According to rev-vdW-DF2, the step SiH(CH3)3* → Si(CH3)3* + H* on hfac-precovered Ru(0001) (1.3 hfac/nm²) (1.59 nm² cell, hfac: hexafluoroacetylacetonate) (remark: this method missed its lab check on clean surfaces' barriers; no saddle was found on the path; the clean surface's value is doubtful; the clean surface's cell may differ in width) has an energy of the proposed path's top less that on the clean surface, both relative to the gas of -0.97 eV.
According to rev-vdW-DF2, the reaction N2H4* → 2 NH2* on Mo(321) precovered with 1.2 C6H6 per nm² (1.67 nm² cell) (remark: this method missed its lab check on clean surfaces' barriers; no saddle was found on the path; the clean surface's cell may differ in width) has an energy of the proposed path's top less that on the clean surface, both relative to the gas of 0.04 eV.